Computed values

| Formula | Case | Functional | Remark | E(substitutional Th) − E(most stable Th state there) [eV] | Relative stability of the Th_Ir–V_Ir pair (energy above the most stable Th state there) [eV] |
|---|---|---|---|---|---|
| Th diffusion along the coincidence interface of Ir(111) with Al-terminated α-Al2O3(0001) | matched at 3:1 surface cells, rotated by 30°, Al2O3 strained by -1.1% and -1.1% | RPBE | the same calculation in r2SCAN missed its lab check; an idealized interface; the cell's two interfaces act on each other across the thin layer | 0.73 | 0.00 |